Crystal & System & Theory & Remark & Barrier to migrate 10 Å from its lowest site [eV] \\
\hline
an extra Ru atom in amorphous Al3O3N & charge +1, mean over cells & DD-PBE0 on r²SCAN geometries & not checked against measurements; a learned potential made the glass; an electronic state is unsure & 2.55 \\
K_i in a-C:H with 36 at.% H & charge state +1, averaged over cells & PBEsol on r²SCAN geometries & not checked against measurements; the glass is a bond-switching model; a lower path may be missing & 1.31 \\
interstitial Al atom in hydrogenated amorphous silicon containing 10 at.% hydrogen & charge state +1, averaged over cells & DD-PBE0 on r²SCAN geometries & not checked against measurements; a learned potential made the glass; an electronic state is unsure; a saddle is unconfirmed & 2.13 \\
interstitially incorporated Li in amorphous SrTiO$_3$ & charge state +1, averaged over cells & PBEsol on r²SCAN geometries & not checked against measurements; a learned potential made the glass & 1.33 \\
interstitially incorporated Ga in amorphous InGaZnO$_4$ & charge state +3, averaged over cells & PBEsol on r²SCAN geometries & not checked against measurements; a learned potential made the glass & 2.62 \\
an extra Zn atom in fluorosilicate glass (SiOF) with 7% F & charge 0, mean over cells & r2SCAN meta-GGA & not checked against measurements; the glass is a bond-switching model & 1.07 \\
interstitially incorporated Ga in amorphous Si$_3$N$_4$ & charge state +1, averaged over cells & HSE06 on r²SCAN geometries & not checked against measurements; a learned potential made the glass; an electronic state is unsure; the guest binds to a flaw of the glass in some cells; a lower path may be missing & 4.55 \\
additional zinc atom in an amorphous Si-rich SiN:H matrix with 13 atomic percent hydrogen & charge state 0, averaged over cells & HSE06 on r²SCAN geometries & not checked against measurements; the glass is a bond-switching model & 2.26 \\
interstitial Li in a-SiN:H with 20 at.% H & charge state 0, averaged over cells & PBEsol on r²SCAN geometries & not checked against measurements; the glass is a bond-switching model; charge or spin leaves the guest in some cells; the guest binds to a flaw of the glass in some cells & 1.09 \\
extra aluminum atom in porous organosilicate glass (SiCOH) with a 2:3 methyl-to-Si ratio & charge state 0, averaged over cells & HSE06 on r²SCAN geometries & not checked against measurements; the glass is a bond-switching model; a lower path may be missing & 2.47 \\
interstitially incorporated Na in amorphous Na$_2$Si$_2$O$_5$ & charge state +1, averaged over cells & r²SCAN+rVV10 on r²SCAN geometries & not checked against measurements; a learned potential made the glass & 0.90 \\
interstitially incorporated Al in amorphous AlN & charge state +3, averaged over cells & DD-PBE0 on r²SCAN geometries & not checked against measurements; a learned potential made the glass; a lower path may be missing & 3.66 \\
extra Ba atom in organosilicate glass (SiCOH), CH$_2$ bridge fraction 25% & charge state +2, averaged over cells & PBEsol on r²SCAN geometries & not checked against measurements; the glass is a bond-switching model & 1.54 \\
extra Ca atom in hydrogenated amorphous silicon carbide (SiC:H) with 42% H & charge state 0, averaged over cells & r2SCAN meta-GGA & not checked against measurements; the glass is a bond-switching model; a lower path may be missing & 2.69 \\
an extra Na atom in hydrogenated amorphous silicon nitride (SiN:H) with 20% H & charge +1, mean over cells & r2SCAN meta-GGA & not checked against measurements; the glass is a bond-switching model; the guest binds to a flaw of the glass in some cells & 1.28 \\
extra Zn atom in H-free amorphous silicon oxycarbide with 9% C & charge state 0, averaged over cells & DD-PBE0 on r²SCAN geometries & not checked against measurements; the glass is a bond-switching model; a lower path may be missing & 1.82 \\
interstitially incorporated Cu in amorphous CaMgSi$_2$O$_6$ & charge state 0, averaged over cells & r2SCAN meta-GGA & not checked against measurements; a learned potential made the glass & 1.30 \\
extra Cu atom in hydrogenated amorphous silicon carbide (SiC:H) with 42% H & charge state +1, averaged over cells & r2SCAN meta-GGA & not checked against measurements; the glass is a bond-switching model & 1.60 \\
interstitially incorporated K in amorphous Ta$_2$O$_5$ & charge state +1, averaged over cells & r2SCAN meta-GGA & not checked against measurements; a learned potential made the glass; a lower path may be missing & 2.76 \\
interstitial Rh in a-SiN:H with 20 at.% H & charge state 0, averaged over cells & HSE06 on r²SCAN geometries & not checked against measurements; the glass is a bond-switching model; the guest binds to a flaw of the glass in some cells & 2.29 \\
interstitially incorporated Li in amorphous Zr$_2$Al$_2$O$_7$ & charge state 0, averaged over cells & r²SCAN+rVV10 on r²SCAN geometries & not checked against measurements; a learned potential made the glass; a lower path may be missing; charge or spin leaves the guest in some cells & 1.99 \\
single Zn interstitial in amorphous SiO$_2$ containing one OH group for every six Si atoms & charge state 0, averaged over cells & HSE06 on r²SCAN geometries & not checked against measurements; the glass is a bond-switching model; a lower path may be missing & 2.39 \\
interstitial Cs in organosilicate glass (SiCOH) with a CH3/Si ratio of 2/3 & charge state +1, averaged over cells & r2SCAN meta-GGA & not checked against measurements; the glass is a bond-switching model & 0.90 \\
interstitially incorporated Cu in amorphous ZrSiO$_4$ & charge state +1, averaged over cells & r2SCAN meta-GGA & not checked against measurements; a learned potential made the glass & 1.33 \\
one Ru interstitial in carbon-doped oxide (SiCOH) with a methyl-to-Si ratio of 1/3 & charge state +1, averaged over cells & DD-PBE0 on r²SCAN geometries & not checked against measurements; the glass is a bond-switching model & 0.63 \\
interstitially incorporated Ru in amorphous ZrO$_2$ & charge state 0, averaged over cells & r2SCAN meta-GGA & not checked against measurements; a learned potential made the glass; an electronic state is unsure & 2.47 \\
Cu dissolved interstitially in a-SiCN:H with 39% H & charge state +1, averaged over cells & DD-PBE0 on r²SCAN geometries & not checked against measurements; the glass is a bond-switching model & 1.35 \\
additional Sb atom in carbon-doped oxide (SiCOH) with one methyl per Si atom & charge state 0, averaged over cells & DD-PBE0 on r²SCAN geometries & not checked against measurements; the glass is a bond-switching model; an electronic state is unsure & 2.11 \\
an extra Zn atom in porous organosilicate glass (SiCOH) with two methyl groups to three Si & charge 0, mean over cells & r²SCAN+rVV10 on r²SCAN geometries & not checked against measurements; the glass is a bond-switching model & 0.10 \\
interstitially incorporated Mo in amorphous Si$_2$N$_2$O & charge state +1, averaged over cells & HSE06 on r²SCAN geometries & not checked against measurements; a learned potential made the glass; the guest binds to a flaw of the glass in some cells; an electronic state is unsure & 3.20 \\
interstitially incorporated Na in amorphous Zn$_2$SiO$_4$ & charge state +1, averaged over cells & HSE06 on r²SCAN geometries & not checked against measurements; a learned potential made the glass; may be too low, as a lower state was found & 1.98 \\
interstitially incorporated Al in amorphous Zr$_2$Al$_2$O$_7$ & charge state +3, averaged over cells & PBEsol on r²SCAN geometries & not checked against measurements; a learned potential made the glass & 3.49 \\